formula, case, theory, shortest bond from adsorbate Hf to surface Ni [Å]
adsorbed HfCl4 on bare Ni(111), "non-dissociative adsorption, θ = 1.20 nm⁻²", vdW-DF2, 2.54
Hf(NMe2)4 adsorbed on bare NiAl(110), "non-dissociative adsorption, θ = 1.08 nm⁻²", vdW-DF2, 2.76